With r2SCAN, we obtain for a 2D slab of tantalum ditelluride (TaTe2) a WF of 4.99 eV.

Calculations on a 2D slab of carbon (C) with rSCAN (remark: doubtful) yield a WF of 4.32 eV.

Calculations on a 2D slab of WTiSe4 with PBE yield a WF of 5.49 eV.

With PBE, we obtain for a sheet of CoCrS2Br2 (-1% biaxial strain in its plane) (remark: doubtful) a WF of 5.65 eV.

Calculations on a 2D slab of Ga2SeTe2 with RPBE yield a WF of 5.01 eV.

With LDA, we obtain for a 2D slab of VNbO4 a WF of 7.63 eV.

With PBEsol, we obtain for a 2D slab of ZrSeTe a WF of 4.94 eV.

Calculations on a 2D slab of niobium dioxide (NbO2) (-0.5% equibiaxial in-plane strain) with PBE yield a WF of 7.05 eV.

With PBEsol, we obtain for a sheet of HfTaSe2Te2 (+4% uniaxial strain along a shortest lattice vector, other dimensions held) (remark: doubtful) a WF of 4.47 eV.

With LDA, we obtain for a 2D slab of titanium ditelluride (TiTe2) (+3.6% equibiaxial in-plane strain) a WF of 5.17 eV.

With PBE, we obtain for a 2D slab of HfVSe2Te2 (remark: doubtful) a WF of 5.06 eV.

With r2SCAN+rVV10, we obtain for a sheet of MoReS2Te2 (remark: doubtful) a WF of 3.77 eV.

With PBE, we obtain for a 2D slab of TaWS4 a WF of 5.79 eV.

Calculations on a 2D slab of MoSnS2Se2 with r2SCAN+SOC yield a WF of 5.65 eV.

With PBE+D3(BJ), we obtain for a sheet of Mo4SSeTe6 (remark: doubtful) a WF of 4.69 eV.

Calculations on a 2D slab of Pd2SeTe (in the Ni2SeTe lattice) with r2SCAN (remark: doubtful) yield a WF of 5.33 eV.

With r2SCAN, we obtain for a 2D slab of NbMoSe4 a WF of 5.63 eV.

Calculations on a sheet of RuCrCl6 with PBEsol yield a WF of 6.00 eV.

Calculations on a 2D slab of MoVSe4 with r2SCAN yield a WF of 5.51 eV.

With HSE06, we obtain for a 2D slab of PtSTe (remark: doubtful: this k-mesh is coarse for a metal) a WF of 3.97 eV.

Calculations on a 2D slab of SnSeTe with PW91 (remark: doubtful) yield a WF of 5.10 eV.

With r2SCAN, we obtain for a sheet of CuNiO4 a WF of 8.01 eV.

Calculations on a 2D slab of ZrVSe2Te2 with HSE06 (remark: doubtful: this k-mesh is coarse for a metal) yield a WF of 5.36 eV.

Calculations on a 2D slab of In6SSe2Te6 (in the Sb6SSe2Te6 lattice) with PBE (remark: doubtful) yield a WF of 5.34 eV.